With r2SCAN+D3(BJ)-ATM, we obtain for Mg2Zn3S2Te3 (Imm2) (remark: doubtful: it includes the strain energy of another functional's geometry) a formation energy from the elements of -0.9 eV/atom. With HSE06 hybrid DFT, we obtain for tetragonal AlAu2Zn (P4/mmm, No. 123) a formation energy from the elements of -0.3 eV/atom.